DFT results

tolovkite (IrSbS)
functional: r2SCAN
ρ_calc: 10.25 g/cc
decomposition energy ΔE_d (compound minus competing phases): -109 meV per atom
cohesion energy: 4.77 eV atom⁻¹
measured: density 10.45 g/cm³ (pyrite type, 298 K, ordered, X-ray density)

Sr3BiN (Pm-3m)
functional: r2SCAN+rVV10
ρ_calc: 5.74 g/cc
decomposition energy ΔE_d (compound minus competing phases): -173 meV per atom
cohesion energy: 3.75 eV atom⁻¹

CH3Cl (Cmc2_1, #36)
functional: r2SCAN+rVV10
ρ_calc: 1.50 g/cc
decomposition energy ΔE_d (compound minus competing phases): 65 meV per atom
cohesion energy: 3.52 eV atom⁻¹

RbRhP (P4/nmm, #129)
functional: vdW-DF3-opt2
ρ_calc: 4.35 g/cc
decomposition energy ΔE_d (compound minus competing phases): -2 meV per atom
electronic density of states at the Fermi level N(E_F): 0.55 per eV per atom

CeTh2O4S2 (I4/mmm, #139)
functional: r2SCAN
ρ_calc: 8.26 g/cc
decomposition energy ΔE_d (compound minus competing phases): 19 meV per atom
cohesion energy: 7.16 eV atom⁻¹

Ti3SnC (Pm-3m, #221)
functional: r2SCAN+rVV10
ρ_calc: 6.06 g/cc
decomposition energy ΔE_d (compound minus competing phases): 62 meV per atom
cohesion energy: 5.86 eV atom⁻¹
electronic density of states at the Fermi level N(E_F): 0.71 per eV per atom

Li4ScTeBr5 (C2/m, #12)
functional: r2SCAN
ρ_calc: 3.67 g/cc
decomposition energy ΔE_d (compound minus competing phases): 69 meV per atom
cohesion energy: 3.41 eV atom⁻¹

LaCoIn5 (P4/mmm, #123)
functional: PBE
ρ_calc: 7.62 g/cc
decomposition energy ΔE_d (compound minus competing phases): 0 meV per atom
cohesion energy: 3.26 eV atom⁻¹
electronic density of states at the Fermi level N(E_F): 0.44 per eV per atom

YCd3 (Fm-3m, #225)
functional: PBEsol
ρ_calc: 8.09 g/cc
electronic density of states at the Fermi level N(E_F): 0.33 per eV per atom

ZnSi2As2 (I41/amd)
functional: r2SCAN
ρ_calc: 4.24 g/cc
decomposition energy ΔE_d (compound minus competing phases): 48 meV per atom
cohesion energy: 3.49 eV atom⁻¹

SrSb2S4 (R-3m, #166)
functional: r2SCAN+rVV10
ρ_calc: 4.31 g/cc
decomposition energy ΔE_d (compound minus competing phases): 138 meV per atom
cohesion energy: 3.66 eV atom⁻¹

CuCo2S4 (Fd-3m, #227)
functional: r2SCAN
ρ_calc: 4.91 g/cc
decomposition energy ΔE_d (compound minus competing phases): -41 meV per atom
cohesion energy: 4.11 eV atom⁻¹
electronic density of states at the Fermi level N(E_F): 0.58 per eV per atom
measured: density 4.83 g/cm³ (carrollite, calculated from X-ray cell)

Mo2IrB2 (Immm, #71)
functional: r2SCAN+rVV10
ρ_calc: 12.02 g/cc
decomposition energy ΔE_d (compound minus competing phases): 51 meV per atom
cohesion energy: 6.87 eV atom⁻¹
electronic density of states at the Fermi level N(E_F): 0.45 per eV per atom

Li6BaZn2 (P4/mmm, #123)
functional: PBEsol
ρ_calc: 2.60 g/cc
electronic density of states at the Fermi level N(E_F): 0.61 per eV per atom

YSbSe (P4/nmm, #129)
functional: r2SCAN
ρ_calc: 6.30 g/cc
decomposition energy ΔE_d (compound minus competing phases): 5 meV per atom
cohesion energy: 4.59 eV atom⁻¹
electronic density of states at the Fermi level N(E_F): 0.07 per eV per atom

SrCu3Zn2 (P6/mmm)
functional: r2SCAN
ρ_calc: 6.81 g/cc
cohesion energy: 2.88 eV atom⁻¹
electronic density of states at the Fermi level N(E_F): 0.346 per eV per atom

LiHCl2 (Pmn2_1, #31)
functional: r2SCAN
ρ_calc: 1.94 g/cc
decomposition energy ΔE_d (compound minus competing phases): 17 meV per atom
cohesion energy: 2.94 eV atom⁻¹

PdSeS (P2_12_12_1, #19)
functional: r2SCAN
ρ_calc: 5.57 g/cc
cohesion energy: 3.52 eV atom⁻¹

NaCl-type NbO
functional: r2SCAN
ρ_calc: 7.98 g/cc
cohesion energy: 6.05 eV atom⁻¹
electronic density of states at the Fermi level N(E_F): 0.444 per eV per atom
measured: NbO (Pm-3m): density 7.3 g/cm³ (X-ray), cohesive energy 7.3 eV per atom (heat of atomization of crystalline solid)

MoAlSi (Fdd2, #43)
functional: r2SCAN
ρ_calc: 5.89 g/cc
decomposition energy ΔE_d (compound minus competing phases): 28 meV per atom
cohesion energy: 5.02 eV atom⁻¹
electronic density of states at the Fermi level N(E_F): 0.54 per eV per atom

ZrTe2I2 (C2/m, #12)
functional: r2SCAN+rVV10
ρ_calc: 5.68 g/cc
decomposition energy ΔE_d (compound minus competing phases): 13 meV per atom
cohesion energy: 3.63 eV atom⁻¹

CaAl2Se4 (Cccm, #66)
functional: r2SCAN
ρ_calc: 3.83 g/cc
decomposition energy ΔE_d (compound minus competing phases): 6 meV per atom
cohesion energy: 4.17 eV atom⁻¹

LiMoO3 (Pnma, #62)
functional: r2SCAN
ρ_calc: 4.90 g/cc
cohesion energy: 5.33 eV atom⁻¹
electronic density of states at the Fermi level N(E_F): 0.285 per eV per atom

PtSnS (Pca21)
functional: r2SCAN
ρ_calc: 9.82 g/cc
decomposition energy ΔE_d (compound minus competing phases): -106 meV per atom
cohesion energy: 4.63 eV atom⁻¹
measured: PtSnS (orthorhombic): density 10.06 g/cm³ (X-ray density)

Pb2OSe (Pmmn, #59)
functional: r2SCAN+rVV10
ρ_calc: 8.35 g/cc
decomposition energy ΔE_d (compound minus competing phases): 82 meV per atom
cohesion energy: 3.83 eV atom⁻¹

Cs2BeTiO4 (Pnma, #62)
functional: r2SCAN
ρ_calc: 4.41 g/cc
decomposition energy ΔE_d (compound minus competing phases): 45 meV per atom
cohesion energy: 5.31 eV atom⁻¹

LiIn3 (P6_3/mmc, #194)
functional: r2SCAN
ρ_calc: 6.28 g/cc
decomposition energy ΔE_d (compound minus competing phases): 18 meV per atom
cohesion energy: 2.37 eV atom⁻¹
electronic density of states at the Fermi level N(E_F): 0.40 per eV per atom

Cs2W2O7 (P-3m1, #164)
functional: r2SCAN
ρ_calc: 4.19 g/cc
cohesion energy: 5.67 eV atom⁻¹

K2Tl2SiTe4 (Cc, #9)
functional: r2SCAN+rVV10
ρ_calc: 5.33 g/cc
decomposition energy ΔE_d (compound minus competing phases): 22 meV per atom
cohesion energy: 3.00 eV atom⁻¹

brannerite-type ZnV2O6
functional: r2SCAN+rVV10
ρ_calc: 4.51 g/cc
decomposition energy ΔE_d (compound minus competing phases): -18 meV per atom
cohesion energy: 5.55 eV atom⁻¹
measured: ZnV2O6 (C2): density 4.38 g/cm³ (single crystal, X-ray density)

sodalite-type Ca4Al6O13
functional: r2SCAN
ρ_calc: 2.59 g/cc
decomposition energy ΔE_d (compound minus competing phases): 38 meV per atom
cohesion energy: 6.19 eV atom⁻¹
measured: density 2.5 g/cm³ (sodalite type, single crystal, directly measured density)

SnSe (Pmn21)
functional: r2SCAN
ρ_calc: 5.63 g/cc
decomposition energy ΔE_d (compound minus competing phases): 13 meV per atom
cohesion energy: 3.34 eV atom⁻¹
measured: SnSe (Pnma): density 6.179 g/cm³, cohesive energy 619 kJ/mol (heats of formation)